In2TiO5 (space group Pnma), Ni on In's site, site 4c at 0.17 0.25 0.74 by r2SCAN with HSE06 band edges -> photoluminescence linewidth at 300 K for recombination of a conduction-band electron with the defect in charge state 0 0.66 eV